DFT results

With r²SCAN, we obtain for Pt₅₆IrCo₁₅ in P3̄1m a mean atomic volume of 15 A^3/atom.
With r²SCAN, we obtain for the Zr₄N₅ (001) surface in I4/m a workfunction of 2.8 eV.
Calculations on AgTl₃I₄ in Pmmn with r2SCAN+rVV10 yield a shear modulus G of 6 GPa and a Young's modulus of 15 GPa.
Calculations on W5Mo2Ge2 in I4/mmm with r²SCAN yield a mass density of 14.94 g/cm3, a crystal binding energy relative to isolated atoms of 6.57 eV atom⁻¹ and a total DOS at the Fermi energy of 0.365 per eV per atom.